Computed values

| crystal | space group | functional | result |
|---|---|---|---|
| Pt3Pd3Cr2 | Pmmm | r²SCAN | Fermi-level DOS projected onto Cr 3d orbitals (per eV per Cr atom) 1.30; Fermi-level DOS projected onto Pd 4d orbitals (per eV per Pd atom) 1.13; Fermi-level DOS projected onto Pt 5d orbitals (per eV per Pt atom) 1.16 |
| GaMg3N | Pm-3m | r²SCAN | lightness in the CIE L*a*b* color space 82; CIE a* 8; CIE 1976 b* coordinate 30; CIELAB chroma 31 |
| Sn2Ni | Cmce | r²SCAN | wavelength of the reflectance dip 430 nm; reflectance at the dip 56 % |
| CrMo2V | F-43m | r²SCAN | lightness in the CIE L*a*b* color space 82; CIE a* 3; CIE 1976 b* coordinate 1; CIELAB chroma 3 |